DFT results

We ran DFT-r2SCAN on Na2BaBiH (space group P4/mmm, No. 123) and found that its volume is 28 Å³/atom. When CsSrAs (space group P-62m, No. 189) is calculated with DFT-HSE06, the calculated least direct gap is 0.75 eV. We ran DFT-PBEsol on ScAu2 (space group I4/mmm, No. 139) and found that its phonon-limited resistivity at 300 K along the best direction is 9.21 μΩ cm, its ratio of the highest to the lowest resistivity by direction is 1.19, its phonon-limited resistivity at 77 K by Ziman's formula is 1.80 μΩ cm, its rise of the phonon-limited resistivity with temperature at 300 K is 0.35 % per K, its Drude lifetime of the electrons at 300 K is 24.2 fs and its plasma energy in PBEsol is 4.56 eV. We ran DFT-PBEsol on rocksalt lanthanum phosphide and found that its net moment is 0.0 μB/atom. We ran r²SCAN+rVV10 on Ti2CF2 MXene and found that its volume is 11 Å³/atom. We ran r²SCAN+rVV10 on Sc2Mo3Si3 (space group I4/m, No. 87) and found that its density is 6.14 g/cm³, its energy above competing phases is 108 meV/atom, its cohesive energy is 5.68 eV/atom and its states at Fermi level is 0.53 per eV per atom. We ran DFT-HSE06 on Ga(NH3)F2 (space group P1) and found that its calculated band gap is 5.0 eV. When Mg3ONBr (space group R3m, No. 160) is calculated with DFT-HSE06, the calculated band gap is 2.9 eV. We ran DFT-r2SCAN on ordered VGa0.5Al2.5 (space group P4/mmm, No. 123) and found that its net moment is 0.0 μB/atom. When AcNiSb (space group P6_3/mmc, No. 194) (compare: mixture) is calculated with DFT-PBEsol, the volume in PBEsol is 24.79 Å³ per atom and the formation energy in PBEsol is -0.819 eV per atom. When Ga2AsSeCl (space group Pmn21) is calculated with DFT-HSE06, the calculated least direct gap is 2.15 eV. We ran r²SCAN+rVV10 on RbScBr3 (space group P6_3/mmc, No. 194) and found that its least plasma energy over polarisations is 0.78 eV, its share of sunlight that a flat surface absorbs is 80 %, its plasmonic quality −ε1/ε2 at 633 nm is 0.00 and its reflectance at 633 nm is 6 %. We ran r²SCAN, for the best-conducting or the mean polarisation on Th7Ru3 (space group P6_3mc, No. 186) and found that its energy of the lowest plasmon for the best-conducting or the mean polarisation is 13.03 eV. When B2S3 (space group Cm) is calculated with DFT-r2SCAN, the calculated Kane energy of the transition across the least direct gap is 0.17 eV. When thallium antimony sulfide (TlSbS2) (space group C2/c, No. 15) is calculated with DFT-PBE, the mean electron mass is 0.69 m_e. We ran DFT-r2SCAN on Sr2UN3Br (space group P4/nmm, No. 129) and found that its energy of formation is -1.6 eV/atom.